Calculated properties

SnPb5S3TeSe2 (Cm, No. 8) / DFT-PBEsol / energy of formation: -0.48 eV/atom
Cu2HfS3 (P21/m) / DFT (r2SCAN) / lattice constant a: 6.151 Å / lattice constant b: 3.673 Å / lattice constant c: 10.10 Å / density: 5.861 g/cm³ / mean distance to the nearest neighbour: 2.300 Å / β of the conventional cell: 94.25 °
NiAl5 (I4/mcm) / hybrid DFT (HSE06) / density of states within about 0.4 eV of the Fermi level: 0.231 states/eV per atom
HPbSeBr (C2/m, No. 12), neutral lead monovacancy, 24-atom supercell / DD-r²SCANH / calculated widest gap near the Fermi level: 3.026 eV / calculated gap between filled and empty levels: 3.026 eV
Hf2TiAl3 (P63/mmc), (10-10) surface, 4.6 Å film / MACE-MPA-0 (machine-learned potential) / surface energy: 1.57 J/m2
CoIn2(100) (Fddd, No. 70), slab thickness = 6.4 Å / HISS / net moment: 0.58 μB/atom
HfNb5Mn4Ru2 (I4mm), close pair / DFT-PBEsol / density of states within about 0.4 eV of the Fermi level: 0.631 states/eV per atom / interaction energy of the pair (negative for attraction): -0.246 eV
Ir5Co4(100) (I4/mmm, No. 139), slab thickness = 7.8 Å / hybrid DFT (HSE06) (remark: not the ground state) / density of states within about 0.2 eV of the Fermi level: 0.540 states/eV per atom / spin polarisation near the Fermi level: 8.23 % / largest spin moment on one atom: 2.332 μB
RbTlAu2I4(010) (I222, No. 23), slab thickness = 12.8 Å / SCAN+rVV10 (remark: doubtful: it includes the strain energy of another functional's geometry) / surface energy: 0.16 J/m2
Hf3Ge (P1, No. 1), aluminum incorporated on the germanium sublattice, site fraction 1/8 / DFT (r2SCAN) / lattice constant a: 5.448 Å / lattice constant b: 8.197 Å / lattice constant c: 8.218 Å / mean distance from the doped site to its 9 nearest neighbours: 2.851 Å / change in volume per atom: 0.448 %
alpha-Pt2Si, antimony incorporated on the platinum sublattice, 6.25% Sb doping / OFR2 / density of states within about 0.4 eV of the Fermi level: 0.371 states/eV per atom
ScAgGa (P31m, No. 157), neutral hydrogen at an interstitial site, 27 atoms per supercell, pure elements as reference / hybrid DFT (HSE06) (remark: doubtful: it includes the strain energy of another functional's geometry) / defect formation energy: -0.05 eV
Pt2Si3 (P63/mmc, No. 194), lead incorporated on the platinum sublattice, site fraction 1/12 / OFR2 / density of states within about 0.4 eV of the Fermi level: 0.300 states/eV per atom
RbIBr2 (C2/m, No. 12) / DFT (r2SCAN) (remark: doubtful) / hole mass (harmonic mean over directions): 1.343 m_e
Fe2Pd8Ag, slab model of the (100) surface, thickness ≈ 13 Å, indices referred to the ordered cell, Ru substituted for the outermost Fe / DFT (r2SCAN) / work function: 4.46 eV
Ba3Mg4La (P4/mmm, No. 123) / DFT-PBEsol / density of states within about 0.4 eV of the Fermi level: 0.995 states/eV per atom
LiSrBi (P4/nmm, No. 129), zinc incorporated on the lithium sublattice, site fraction 1/8 / hybrid DFT (HSE06) / calculated widest gap near the Fermi level: 0.298 eV / calculated gap between filled and empty levels: 0.000 eV
Zr2PtGe(010) (P21/m, No. 11), slab thickness = 7.8 Å / HISS+SOC (remark: doubtful: it includes the strain energy of another functional's geometry) / surface energy: 2.01 J/m2
Li3NbO4(100) (I4/mmm, No. 139), slab thickness = 10.2 Å / MVS / electron affinity: 4.53 eV
Pb2SeTe (Pmn21, No. 31) / hybrid DFT (HSE06) / lattice constant a: 4.482 Å / lattice constant b: 12.70 Å / lattice constant c: 4.560 Å / density: 7.946 g/cm³ / mean distance to the nearest neighbour: 3.054 Å / shortest distance between two atoms: 2.985 Å
Au3Ag7Zn (P3, No. 143), neutral silver monovacancy (next to 7 Ag, 2 Au and 2 Zn), 33-atom supercell / DFT (r2SCAN) / mean outward shift of the defect site's first shell of neighbours: -0.054 Å / largest shift of a host atom: 0.095 Å
Ti3Ge (I4/mmm, No. 139), aluminum incorporated on the germanium sublattice, site fraction 1/9 / DFT-PBEsol / density of states within about 0.4 eV of the Fermi level: 1.119 states/eV per atom
PtS (P42/m, No. 84), zirconium incorporated on the platinum sublattice (site 1 of 3), site fraction 1/16 / DFT-PBEsol / substitution energy: -1.70 eV
GaAl2Se3 (C2/m) / r²SCAN+D3(BJ) (remark: doubtful) / mean electron mass: 0.56 m_e